[PBEsol] LaRu3GeSi in P-6c2: ΔEf = -0.54 eV/atom